Calculated properties

With LDA, we obtain for cubic intermetallic Ir2ZnGa in Fm-3m a density of states within about 0.2 eV of the Fermi energy of 0.236 states/eV per atom and a mean Fermi velocity ⟨vF⟩ of 9.867 10⁵ m/s.
Calculations on Ta3Si4Ge2 in C2 with r²SCAN yield a density of states within about 0.2 eV of the Fermi energy of 0.343 states/eV per atom.
Calculations on YFeGa in P4/nmm (+2% biaxial strain in the (110) plane) with rSCAN yield a density of states within about 0.2 eV of the Fermi energy of 0.602 states/eV per atom, an energy relative to the unstrained structure of 7.747 meV atom⁻¹ and a ⟨σ∥⟩ (tension positive) of 3.269 GPa.
With PBEsol, we obtain for monoclinic intermetallic Co2Cu4Al in C2/m (biaxially strained by -1% in the (001) plane) a density of states within about 0.2 eV of the Fermi energy of 0.800 states/eV per atom, a DOS spin polarization near EF of -33.26 %, a maximum site-projected spin moment of 0.799 Bohr magnetons, an energy relative to the unstrained structure of 2.094 meV atom⁻¹ and a ⟨σ∥⟩ (tension positive) of -2.829 GPa.
With MGGAC, we obtain for monoclinic In3Au2Sb3P2 in C2/m a density of states within about 0.2 eV of the Fermi energy of 0.401 states/eV per atom.
Calculations on Ti4CuNi in P4/mmm (at 2 GPa) with rVV10 yield a density of states within about 0.2 eV of the Fermi energy of 0.634 states/eV per atom.
Calculations on Mo3Sb in Pm-3n with r²SCAN yield a density of states within about 0.2 eV of the Fermi energy of 0.661 states/eV per atom.
With r²SCAN, we obtain for HfTi2C2 in P3m1 (at 10 GPa) a density of states within about 0.2 eV of the Fermi energy of 0.340 states/eV per atom.
With rSCAN, we obtain for TiMnPtIn in F-43m (on the lattice of TiMnPtAl) (remark: doubtful) a density of states within about 0.2 eV of the Fermi energy of 0.801 states/eV per atom, a mean Fermi velocity ⟨vF⟩ of 3.188 10⁵ m/s, a DOS spin polarization near EF of -37.07 % and a maximum site-projected spin moment of 2.547 Bohr magnetons.
Calculations on cubic cobalt germanide (Co3Ge) in Fm-3m with PBEsol yield a density of states within about 0.2 eV of the Fermi energy of 1.347 states/eV per atom, a mean Fermi velocity ⟨vF⟩ of 1.976 10⁵ m/s, a DOS spin polarization near EF of -67.63 % and a maximum site-projected spin moment of 1.433 Bohr magnetons.
Calculations on Ag2Te3 in Immm with HSE06 yield a density of states within about 0.2 eV of the Fermi energy of 0.214 states/eV per atom.
Calculations on rhombohedral zinc nitride (Zn3N2) in R-3c with PBEsol yield a density of states within about 0.2 eV of the Fermi energy of 0.049 states/eV per atom, an isotropic shear modulus μ (Hill approximation) of 47.94 GPa, an E_VRH of 130.2 GPa, an elastic stiffness coefficient c11 of 263.8 GPa, an elastic stiffness coefficient c12 of 122.3 GPa and an elastic stiffness coefficient c13 of 110.5 GPa.
Calculations on Sc2Rh4Au2B in I4/mmm with MS0 yield a density of states within about 0.2 eV of the Fermi energy of 0.500 states/eV per atom.
With PBEsol, we obtain for orthorhombic Ti2CrCoPt2Al2 in Pmmm (under uniaxial strain of +1.5% in the [100] direction) a density of states within about 0.2 eV of the Fermi energy of 0.473 states/eV per atom, a DOS spin polarization near EF of 6.73 %, a maximum site-projected spin moment of 0.604 Bohr magnetons, an energy relative to the unstrained structure of 1.813 meV atom⁻¹ and a longitudinal stress in uniaxial tension (+) or compression (−) of 3.072 GPa.
Calculations on cubic SrNbO3 (+1.6% biaxial strain in (111), no Poisson relaxation) with LDA yield a density of states within about 0.2 eV of the Fermi energy of 0.249 states/eV per atom.
With LDA, we obtain for cubic intermetallic CaLi in Pm-3m a density of states within about 0.2 eV of the Fermi energy of 0.959 states/eV per atom, a mean Fermi velocity ⟨vF⟩ of 5.028 10⁵ m/s, an isotropic shear modulus μ (Hill approximation) of 10.00 GPa, an E_VRH of 25.39 GPa, an elastic stiffness coefficient c11 of 27.29 GPa and an elastic stiffness coefficient c12 of 13.91 GPa.
With optPBE-vdW, we obtain for monoclinic lanthanum molybdenum carbide (La2Mo2C3) in C2/m a density of states within about 0.2 eV of the Fermi energy of 0.433 states/eV per atom.
Calculations on rhombohedral In4AlNSb4 in R3m with PBEsol yield a density of states within about 0.2 eV of the Fermi energy of 0.198 states/eV per atom.
Calculations on monoclinic intermetallic ScIn4 in P21/m (using the YIn4 cell parameters) with HSEsol yield a density of states within about 0.2 eV of the Fermi energy of 0.423 states/eV per atom.
Calculations on LiZrPtIn in P4/nmm with vdW-DF yield a density of states within about 0.2 eV of the Fermi energy of 0.220 states/eV per atom.
With revTPSS, we obtain for Sr2PdAg in Fm-3m a density of states within about 0.2 eV of the Fermi energy of 0.506 states/eV per atom and a mean Fermi velocity ⟨vF⟩ of 6.322 10⁵ m/s.
With optB88-vdW, we obtain for Zr2PdSi2 in Immm a density of states within about 0.2 eV of the Fermi energy of 0.680 states/eV per atom.
Calculations on trigonal lead germanide (PbGe3) in P3m1 with r²SCAN yield a density of states within about 0.2 eV of the Fermi energy of 0.306 states/eV per atom.
Calculations on tetragonal neptunium ruthenium germanide (NpRu2Ge2) in I4/mmm with HISS yield a density of states within about 0.2 eV of the Fermi energy of 0.341 states/eV per atom, a DOS spin polarization near EF of 11.33 % and a maximum site-projected spin moment of 3.834 Bohr magnetons.
With LDA, we obtain for trigonal cadmium zinc antimonide (Cd2ZnSb2) in P3m1 a density of states within about 0.2 eV of the Fermi energy of 0.305 states/eV per atom.
Calculations on Hf3Mo2C2N3 in R3m (at 7.5 GPa) with r2SCAN-L yield a density of states within about 0.2 eV of the Fermi energy of 0.373 states/eV per atom.
Calculations on orthorhombic yttrium iron carbide (Y2FeC) in Immm (+1% biaxial strain in (001), no Poisson relaxation) with SOGGA yield a density of states within about 0.2 eV of the Fermi energy of 0.808 states/eV per atom, a mean Fermi velocity ⟨vF⟩ of 2.869 10⁵ m/s, a DOS spin polarization near EF of 4.47 %, a maximum site-projected spin moment of 0.945 Bohr magnetons, an energy relative to the unstrained structure of 3.210 meV atom⁻¹ and a ⟨σ∥⟩ (tension positive) of 2.524 GPa.
With PBEsol, we obtain for monoclinic intermetallic Fe2PdNi6 in C2/m a density of states within about 0.2 eV of the Fermi energy of 1.033 states/eV per atom, a DOS spin polarization near EF of -67.02 % and a maximum site-projected spin moment of 2.835 Bohr magnetons.
With WC, we obtain for CaAuMg3 in I4mm a density of states within about 0.2 eV of the Fermi energy of 0.574 states/eV per atom.
With r²SCAN, we obtain for Fe6ZnGe in P4/mmm a density of states within about 0.2 eV of the Fermi energy of 0.417 states/eV per atom, a DOS spin polarization near EF of -43.45 % and a maximum site-projected spin moment of 2.654 Bohr magnetons.
Calculations on monoclinic silver copper selenide (AgCuSe6) in C2/m (biaxially strained by -1% in the (100) plane) with rev-vdW-DF2 yield a density of states within about 0.2 eV of the Fermi energy of 0.364 states/eV per atom, an energy relative to the unstrained structure of 0.748 meV atom⁻¹ and a ⟨σ∥⟩ (tension positive) of -0.465 GPa.
Calculations on monoclinic intermetallic Ta2IrAl5 in C2/m (under uniaxial strain of +3.6% in the [010] direction) with AM05 yield a density of states within about 0.2 eV of the Fermi energy of 0.557 states/eV per atom.